Simulation summary

Zr3NbRu4 (Pmmm) was studied in r2SCAN, where its interband imaginary permittivity ε″ at 3 eV equals 23 and its interband imaginary permittivity ε″ at 5 eV equals 15.
orthoenstatite-type MgGeO$_3$ was studied in r²SCAN shifted to the HSE06 gap, where its direct-transition absorption onset at α = 1 × 10⁴ cm⁻¹ equals 5.20 eV, its theoretical E$_{onset}$ − E$_g$ equals 0.21 eV, its direct-transition absorption onset at α = 10 × 10⁴ cm⁻¹ equals 6.09 eV, its absorption coefficient at 589 nm from direct transitions equals 0.00 per μm and its ideal solar cell efficiency for a 0.5 μm thick absorber with direct absorption only equals 0.0 %.